## gas-phase reaction Ge(OAc)2 → Ge(OAc) + OAc
a collision-limit estimate on PBE0-D3(BJ) results
remark: not checked against measurements
log10 of an upper bound on the high-pressure rate constant in s⁻¹ (200 °C): -23.3
log10 of an upper bound on the high-pressure rate constant in s⁻¹ (300 °C): -15.9
log10 of an upper bound on the high-pressure rate constant in s⁻¹ (400 °C): -10.7

## the gas-phase reaction Ti(nPr)(OMe)3 → Ti(OMe)3 + nPr
a collision-limit estimate on r²SCAN-D4//PBE0-D3(BJ) results
remark: not checked against measurements
log10 of an upper bound on the high-pressure rate constant in s⁻¹ (200 °C): -4.2
log10 of an upper bound on the high-pressure rate constant in s⁻¹ (300 °C): 0.1
log10 of an upper bound on the high-pressure rate constant in s⁻¹ (400 °C): 3.2

## gas-phase reaction [Sc(SiH3)3]2 → 2 Sc(SiH3)3
a collision-limit estimate on ωB97M(2)//PBE0-D3(BJ) results
remark: not checked against measurements
log10 of an upper bound on the high-pressure rate constant in s⁻¹ (200 °C): -18.4
log10 of an upper bound on the high-pressure rate constant in s⁻¹ (300 °C): -11.4
log10 of an upper bound on the high-pressure rate constant in s⁻¹ (400 °C): -6.5

## gas-phase reaction VMe4 → VMe3 + Me
a collision-limit estimate on ωB97M-V//PBE0-D3(BJ) results
remark: not checked against measurements
log10 of an upper bound on the high-pressure rate constant in s⁻¹ (300 °C): -1.2
log10 of an upper bound on the high-pressure rate constant in s⁻¹ (400 °C): 1.6

## gas-phase reaction W(C6H6)2 → W(C6H6) + C6H6
a collision-limit estimate on PBE0-D3(BJ) results
remark: not checked against measurements; a ground state's spin is unsure
log10 of an upper bound on the high-pressure rate constant in s⁻¹ (200 °C): -23.2

## gas-phase reaction Y(Me-amd)3 → Y(Me-amd)2 + Me-amd, Me-amd: N,N'-dimethylacetamidinato
a collision-limit estimate on ωB97M-V//PBE0-D3(BJ) results
remark: not checked against measurements
log10 of an upper bound on the high-pressure rate constant in s⁻¹ (200 °C): -33.0
log10 of an upper bound on the high-pressure rate constant in s⁻¹ (300 °C): -23.7
log10 of an upper bound on the high-pressure rate constant in s⁻¹ (400 °C): -17.1